DFT results

## C4H10N4O2 (P21/c), under +1.8% shear between [010] and [001]
r2SCAN+D3(BJ) results
remark: doubtful
harmonic mean of the directional hole effective masses: 5.202 m₀

## cadmium phosphide CdP2 (Pna21), pressure: 4 GPa
GGA-PBEsol results
harmonic mean of the directional hole effective masses: 0.514 m₀

## AlInPAs (P3m1)
SCAN results
harmonic mean of the directional hole effective masses: 0.221 m₀

## sodium mercury phosphide Na4HgP2 (R-3m), uniaxial strain ε = +0.75% along [0001]
LDA results
harmonic mean of the directional hole effective masses: 0.652 m₀

## C4O2Se4 (P21/c), +1.5% biaxial strain parallel to (010)
PBEsol+D3(BJ) results
harmonic mean of the directional hole effective masses: 4.427 m₀

## K2NiF4-type Ca2GeO4 (I4/mmm), +1.5% biaxial strain in the (001) plane, other dimensions held
r²SCAN results
harmonic mean of the directional hole effective masses: 1.303 m₀
ΔE vs. the undeformed cell: 4.726 meV per atom
mean biaxial stress (tension positive): 4.668 GPa

## C4H6N4O3S2 (P-1), at 3 GPa
r2SCAN+D3(BJ) results
remark: doubtful
harmonic mean of the directional hole effective masses: 4.534 m₀

## MgK2SiSe4 (I-42m)
GGA-PBEsol results
harmonic mean of the directional hole effective masses: 1.242 m₀

## BeCs4AsP (R3m)
GGA-PBEsol results
harmonic mean of the directional hole effective masses: 1.062 m₀

## gallium oxide Ga2O3 (Pnma), uniaxial strain ε = +1.5% along [100]
r2SCAN+D3(BJ) results
harmonic mean of the directional hole effective masses: 3.289 m₀
ΔE vs. the undeformed cell: 1.942 meV per atom
uniaxial stress (tension positive): 3.921 GPa

## wurtzite CdSe (P63mc), uniaxial strain ε = +1.2% along [1-100]
r²SCAN results
harmonic mean of the directional hole effective masses: 0.285 m₀
ΔE vs. the undeformed cell: 0.549 meV per atom
uniaxial stress (tension positive): 0.515 GPa
measured: unstrained CdSe (P63mc): hole mass = 0.6 m_e (density-of-states)

## Cd3Zn3S5Se (P1)
r²SCAN results
harmonic mean of the directional hole effective masses: 0.423 m₀

## Cs2HI (P4/mbm), -0.5% biaxial strain parallel to (001)
MS2 results
harmonic mean of the directional hole effective masses: 3.612 m₀
ΔE vs. the undeformed cell: 0.169 meV per atom
mean biaxial stress (tension positive): -0.112 GPa

## lutetium indium selenide LuInSe2 (R3m)
vdW-DF results
harmonic mean of the directional hole effective masses: 0.231 m₀

## Ge2TeS3 (C2), +0.5% uniaxial strain along [010]
GGA-PBEsol results
remark: doubtful
harmonic mean of the directional hole effective masses: 1.124 m₀

## strontium niobium oxide SrNb2O6 (P-31m)
GGA-PBEsol results
remark: doubtful
harmonic mean of the directional hole effective masses: 3.454 m₀

## silver bismuth fluoride AgBiF4 (Pmn21)
AM05 results
remark: doubtful
harmonic mean of the directional hole effective masses: 5.259 m₀

## VAg2LiS3Se (Cm)
vdW-DF3-opt2 results
harmonic mean of the directional hole effective masses: 0.723 m₀

## ZnCdGeSe4 (I-4), -4.5% (001) biaxial strain, out-of-plane dimension fixed
TASK results
remark: doubtful
harmonic mean of the directional hole effective masses: 0.704 m₀

## MgNaAsI6 (P312)
GGA-PBEsol results
remark: doubtful
harmonic mean of the directional hole effective masses: 1.311 m₀

## NaCu2VS4 (P-42m), -1.2% uniaxial strain along [110]
GGA-PBEsol results
remark: doubtful
harmonic mean of the directional hole effective masses: 0.790 m₀

## Sn3Ca8GeP8 (P1)
GGA-PBEsol results
harmonic mean of the directional hole effective masses: 0.781 m₀

## Cd5Mg2STe6 (Cm), uniaxial strain ε = +1% along [010]
GGA-PBEsol results
harmonic mean of the directional hole effective masses: 0.426 m₀
ΔE vs. the undeformed cell: 0.357 meV per atom
uniaxial stress (tension positive): 0.394 GPa

## MgRaPH (P3m1)
GGA-PBEsol results
harmonic mean of the directional hole effective masses: 0.666 m₀
polycrystalline shear modulus in the Voigt-Reuss-Hill approximation: 27.20 GPa
VRH Young's modulus: 67.51 GPa
single-crystal elastic constant C11: 99.47 GPa
single-crystal elastic constant C12: 41.68 GPa